Calculated properties

Calculations on bis(acetylacetonato)dicarbonylruthenium adsorbed on a full inhibitor layer of bis(dimethylamino)dimethylsilane (bound by SiMe2(NMe2)2 + H* → SiC4H12N* + C2H7N; 0.7 per nm²) on methylated amorphous SiO$_2$ with 2.8 × 10¹⁴ Si-CH$_3$/cm² and 1.4 × 10¹⁴ OH/cm² (SiOCH model) (lateral cell area 1.45 nm², under 10 Pa of gas) with transition-state theory on r2SCAN+rVV10 (remark: not checked against measurements; one patch of a glass that a learned potential made; the slab may have a lower form; with estimated vibrations) yield a log10 of the equilibrium fractional coverage by the intact molecule, ignoring reactions (250 °C) of -7.9.